* NbSnS4 (P2/m), neutral Sn vacancy, 24-atom cell, from the pure elements: PET-OMAD-S (machine-learned potential) (remark: doubtful: it includes the strain energy of another functional's geometry) E<sub>f</sub> 2.61 eV
* In<sub>2</sub>SbAs (P-4m2), neutral point defect V<sub>As</sub>, 32-atom supercell, elemental reference states: LDA (remark: doubtful: it includes the strain energy of another functional's geometry) E<sub>f</sub> 2.55 eV
* In3GaPAs3 (Pm), neutral As vacancy (site 2 of 3), 32-atom cell, from the pure elements: SevenNet-0 (machine-learned potential) E<sub>f</sub> 2.04 eV
* Ba<sub>3</sub>CaF<sub>4</sub>Cl<sub>4</sub> (I4mm), neutral point defect V<sub>Ba</sub> (site 1 of 2), 24-atom supercell, elemental reference states: PBE E<sub>f</sub> 8.83 eV
* L12 Ag<sub>3</sub>In, neutral point defect Ag<sub>In</sub>, 32-atom cell, Ag-rich growth conditions: MACE-MPA-0 (machine-learned potential) E<sub>f</sub> -0.09 eV
* WMoSe4 (P-6m2), neutral Mo-on-W antisite, 24-atom cell, from the pure elements: PBE+D3(BJ) E<sub>f</sub> -0.38 eV
* Ba<sub>2</sub>ZrNbO<sub>6</sub> (Fm-3m), neutral point defect Zr<sub>Ba</sub>, 30-atom supercell, elemental reference states: MACE-MPA-0 (machine-learned potential) E<sub>f</sub> 3.18 eV
* Ge<sub>3</sub>C (P3m1), neutral point defect V<sub>Ge</sub> (site 6 of 6), 32-atom cell, Ge-rich growth conditions: MS2 (remark: doubtful: it includes the strain energy of another functional's geometry) E<sub>f</sub> -0.14 eV